{"compound": "ordered Zr0.5Ti0.5H", "space_group": "Pmmm", "system": "point defect Ti_{i}^0, 32-atom cell", "method": "DFT (PBE)", "largest shift of a host atom [Å]": 1.092}